Crystal, Symmetry, Theory, Remark, Largest atomic moment [μB], Magnetisation [T], Lead of parallel spins over the best other order [meV per magnetic atom]
NiNb2Te2O10, P-1, r2SCAN+U, -, 1.72, 0.00, -4
Zn2CoTeO6, C2/c, r2SCAN+U, the magnetic order is undecided, 2.60, 0.00, 0.0